Simulation summary

With PBEsol on HSE06 geometries, we obtain for vanadium at the Si position neighboring the H interstitial in 4H-silicon carbide (4H polytype, charge 0, spin 1, on the quasi-cubic site of Si, about Cs symmetry, nucleus: Si with 4 C at 1.85 to 1.93 Å, 2.76 Å from the atom with the most spin) (remark: the isotropic part lacks core polarization) an isotropic hyperfine constant a(²⁹Si) of -23.5 MHz and an axial component b of the ²⁹Si hyperfine tensor (A∥ = a + 2b) of -0.82 MHz.
Calculations on Au on Si's site next to Ge on Si's site in diamond cubic Si (Fd-3m) (charge +1, spin 1, about Cs symmetry, nucleus: Si with 4 Si at 2.35 to 2.36 Å, 5.87 Å from the atom with the most spin) with r²SCAN on HSE06 geometries (remark: the ground state is unsure; the isotropic part lacks core polarization) yield an isotropic hyperfine constant a(²⁹Si) of -8.22 MHz and an axial component b of the ²⁹Si hyperfine tensor (A∥ = a + 2b) of -1.89 MHz.